First-principles data

AgCsHBr3 in C2/m
functional: HSE06
calculated minimum direct band gap: 3.70 eV
calculated SOC-corrected band gap: 3.58 eV